DFT results

NbPd₂Cu (space group P4/mmm, #123) was studied in WC (remark: doubtful: a missing or small moment may come from starting with too little spin, or none), where its max. atomic spin moment ms equals 0.000 μB.
Within r2SCAN, TaFeAuAl (space group F-43m) (remark: not the ground state) is found to have a calculated bandgap energy of 0.00 eV.
Li₂TlAsS₄ (space group I4̄2m, #121) was studied in DD-r²SCANH, where its calculated minimum direct energy gap equals 2.765 eV.
HfNi₅ (space group Cmmm, #65) was studied in HSE06 (remark: without LO-TO splitting), where its highest Γ-point phonon frequency equals 259 cm⁻¹.